Calculated properties

Task: estimate the RPBE ΔSCF on r²SCAN+rVV10 geometries result for a C atom (bonded to 2 N, and to O of the surface) of intact adsorbed 1,3-dimethylimidazol-2-ylidene on Ru(0001) slab with an ordered (2×2) overlayer of O adatoms in threefold hcp positions (¼ monolayer) (θ = 0.99 nm⁻²) (remark: its lab check passed, but had no case like this; a bond of the surface opens).
Answer: C 1s XPS peak position on a Fermi-referenced binding-energy scale calibrated with one measured line 287.66 eV

Q: What does rev-vdW-DF2 give for the band of the O-H stretch of hydrogen-bonded OH bonded to two Al (2 modes per cell) at the reacting site before the step O-H* + Hf(MeCp)2Me(OMe) → O-Hf(MeCp)2(OMe)* + CH4 on hydroxylated α-Al<sub>2</sub>O<sub>3</sub>(0001) slab bearing 15.3 bridging OH per square nanometer of surface (slab model with a cell area of 1.4 nm²) (remark: such values missed their lab check in r2SCAN+rVV10)?
A: The intensity-weighted mean harmonic frequency is 3428 cm-1.

Q: What does r²SCAN+rVV10 give for a C atom (in C9H17N2O3Zr; bonded to H, 2 C and Zr; C-C 1.41 to 1.52 Å, C-Zr 2.50 Å; one of 2 alike) of the adsorbed product of the step O-Zr(C5H5)(NMe2)2* + O3 → O-Zr(NMe2)2(C5H5O3)* (earlier: ZrCp(NMe2)3 binds at O-H and loses NMe2 as HNMe2) on hydroxylated (-111) surface of monoclinic ZrO<sub>2</sub> with 4.5 bridging OH groups per nm² (θ = 0.75 nm⁻²) (remark: the product may have lower forms)?
A: The internuclear distance of the carbon-hydrogen bond is 1.08 angstrom and the height along the surface normal, measured from the adsorbate-free slab's topmost heavy atom is 3.6 angstrom.

Task: estimate the LDA result for polar orthorhombic (Pca2_1) ZrO<sub>2</sub>, Gd on 6.25% of cation sites, Ce on 3.12% of cation sites, compensating O vacancies on 1.56% of O sites (zero stress, one Zr<sub>29</sub>Gd<sub>2</sub>CeO<sub>63</sub> SQS supercell, coherent switching, oxygen moving across the cation planes, Pbcm pathway) (remark: the same calculation in r2SCAN+rVV10 missed its lab check; real films switch at far lower fields).
Answer: intrinsic coercive field from the maximum slope of the switching path, forward 14.1 MV/cm and intrinsic coercive field for backward switching, from the steepest slope of the energy path 17.2 MV/cm